## AlIr2HfSr (100) (I-4m2), thickness t = 8.5 Å
DFT (PBEsol) results
density of states within about 0.2 eV of the Fermi level: 0.528 states/eV per atom

## InNi2La2 (P4/mbm)
DFT-LDA results
density of states within about 0.2 eV of the Fermi level: 0.687 states/eV per atom

## Ga2CuPdCa (I-4m2)
r2SCAN meta-GGA results
density of states within about 0.2 eV of the Fermi level: 0.421 states/eV per atom

## RhCo5Ni2 (Pmmn), (100) surface, 6.0 Å film
HSE06 hybrid DFT results
remark: doubtful: the cells may be in different spin or electronic states, so their differences needn't come from the stated change
density of states within about 0.2 eV of the Fermi level: 0.208 states/eV per atom
spin polarisation near the Fermi level: 0.47 %
largest spin moment on one atom: 2.197 μB

## Co3Al (P-6m2), (11-20) surface, 7.7 Å film
WC results
density of states within about 0.2 eV of the Fermi level: 0.955 states/eV per atom
spin polarisation near the Fermi level: -56.57 %
largest spin moment on one atom: 1.843 μB

## NiRhNb (100) (Amm2), thickness t = 9.6 Å
r2SCAN meta-GGA results
density of states within about 0.2 eV of the Fermi level: 0.743 states/eV per atom

## AlIrTcTa (110) (F-43m), thickness t = 13.1 Å
HSE06 hybrid DFT results
density of states within about 0.2 eV of the Fermi level: 0.256 states/eV per atom

## Sn2Pt (100) (P2_1/c), thickness t = 12.1 Å
DFT (PBEsol) results
density of states within about 0.2 eV of the Fermi level: 0.490 states/eV per atom

## Co8Ta (I4/mmm)
DFT-LDA results
density of states within about 0.2 eV of the Fermi level: 1.244 states/eV per atom
spin polarisation near the Fermi level: -56.42 %
largest spin moment on one atom: 1.278 μB

## CoPdNi3 (Cm)
HISS results
density of states within about 0.2 eV of the Fermi level: 0.283 states/eV per atom
spin polarisation near the Fermi level: -26.46 %
largest spin moment on one atom: 2.271 μB

## In5Cu (100) (I4/mcm), thickness t = 10.4 Å
r2SCAN meta-GGA results
density of states within about 0.2 eV of the Fermi level: 0.416 states/eV per atom

## Ag7Cu2 (P-1), (100) surface, 14.4 Å film
HISS results
remark: doubtful: a label or description may not fit the structure that was computed
density of states within about 0.2 eV of the Fermi level: 0.213 states/eV per atom

## InAg8Au2 (110) (C2/m), thickness t = 7.9 Å
AM05 results
remark: doubtful
density of states within about 0.2 eV of the Fermi level: 0.320 states/eV per atom

## RuCrNb2 (P4/mmm)
LDA (VWN) results
density of states within about 0.2 eV of the Fermi level: 0.483 states/eV per atom
mean Fermi velocity: 3.596 10⁵ m/s

## PdPt4Fe, slab cut parallel to the (101) plane, around 11 angstroms thick, outermost platinum swapped out for gold
HSE06 hybrid DFT results
density of states within about 0.2 eV of the Fermi level: 0.433 states/eV per atom
spin polarisation near the Fermi level: -36.52 %
largest spin moment on one atom: 3.611 μB

## GaRu4Sc5 (110) (P4/mmm), thickness t = 9.1 Å
r2SCAN+rVV10 results
density of states within about 0.2 eV of the Fermi level: 0.749 states/eV per atom

## Hf2Zr2VN5 (C2/m), (100) surface, 13.7 Å film
r2SCAN meta-GGA results
density of states within about 0.2 eV of the Fermi level: 0.290 states/eV per atom
spin polarisation near the Fermi level: 1.77 %
largest spin moment on one atom: 1.901 μB

## ZnPtSr2 (P2_1/m)
r2SCAN meta-GGA results
density of states within about 0.2 eV of the Fermi level: 0.515 states/eV per atom

## AuPtCaSr, slab cut parallel to the (110) plane, ca. 8 Å thick
DFT (PBEsol) results
remark: doubtful
density of states within about 0.2 eV of the Fermi level: 0.404 states/eV per atom

## TaH2, slab cut parallel to the (111) plane, ca. 10 Å thick
HSE12 results
density of states within about 0.2 eV of the Fermi level: 0.368 states/eV per atom

## ScGeTe (100) (P4/nmm), thickness t = 9.6 Å
r2SCAN meta-GGA results
remark: doubtful
density of states within about 0.2 eV of the Fermi level: 0.506 states/eV per atom

## Ir2RuW3 (110) (P4/mmm), thickness t = 7.8 Å
HISS results
density of states within about 0.2 eV of the Fermi level: 0.659 states/eV per atom

## Nb2Ta2CN (11-20) (P3m1), thickness t = 7.8 Å
DFT (PBEsol) results
density of states within about 0.2 eV of the Fermi level: 0.734 states/eV per atom

## Ca2Ag3In2 (C2/m), (100) surface, 10.2 Å film
rMS-RPBEl results
density of states within about 0.2 eV of the Fermi level: 0.590 states/eV per atom

## AgAu8, slab cut parallel to the (110) plane, thickness ≈ 12 Å, indexed as {100} in the underlying cubic cell, Pt substituted for the outermost Au
DFT (PBEsol) results
density of states within about 0.2 eV of the Fermi level: 0.839 states/eV per atom

## TaNbCo2 (P21/m), (010) surface, 5.9 Å film
r2SCAN meta-GGA results
density of states within about 0.2 eV of the Fermi level: 1.034 states/eV per atom

## CoFe2 (P-6m2)
DFT (PBEsol) results
density of states within about 0.2 eV of the Fermi level: 1.501 states/eV per atom

## Cu5Ag (100) (Cmmm), thickness t = 10.9 Å
r2SCAN+SOC results
density of states within about 0.2 eV of the Fermi level: 0.288 states/eV per atom

## CuAg3 (100) (P4/nmm), thickness t = 7.1 Å
r2SCAN+SOC results
density of states within about 0.2 eV of the Fermi level: 0.279 states/eV per atom

## Hf3Si2 (101) (P4/mbm), thickness t = 9.6 Å
r2SCAN meta-GGA results
density of states within about 0.2 eV of the Fermi level: 0.729 states/eV per atom

## IrV3 (110) (Fm-3m), thickness t = 10.5 Å
HSE06 hybrid DFT results
density of states within about 0.2 eV of the Fermi level: 0.643 states/eV per atom

## V4W5 (I4/mmm), (110) surface, 13.0 Å film
r2SCAN meta-GGA results
density of states within about 0.2 eV of the Fermi level: 0.806 states/eV per atom